{"formula": "Si(100)-(2×1), with one NH2 and one H on each dimer, and every NH2 on the same side of the row", "case": "band of the rock of NH2 bonded to Si (4 modes per cell) at the reacting site before the step N-H* + HfCl4 → N-HfCl3* + HCl, 1.2 nm² cell", "xc": "rev-vdW-DF2", "remark": "not checked against measurements", "out-of-plane IR intensity per cell [km/mol]": 0.4}
{"formula": "hydroxylated α-cristobalite SiO2(101) (single silanols, 4.9 OH/nm²)", "case": "band of the O-H stretch of OH bonded to Hf and Si (one mode per cell) at the reacting site after the step O-HfCl3* + NH3 → O-HfCl2(NH2)* + HCl (earlier: HfCl4 binds at O-H and loses Cl as HCl), 1.6 nm² surface cell", "xc": "rev-vdW-DF2", "remark": "not checked against measurements; the product may have lower forms", "out-of-plane IR intensity per cell [km/mol]": 9.5}
{"formula": "β-Si3N4(0001) with 6.0 NH2/nm² and 6.0 NH/nm²", "case": "band of the symmetric N-H stretch of hydrogen-bonded NH2 bonded to Si (one mode per cell) at the reacting site before the step N-MoCl4* + NH3 → N-MoCl3(NH2)* + HCl (earlier: MoCl5 binds at N-H and loses Cl as HCl; one surface proton had also moved), 1.5 nm² surface cell", "xc": "rev-vdW-DF2", "remark": "not checked against measurements", "out-of-plane IR intensity per cell [km/mol]": 14}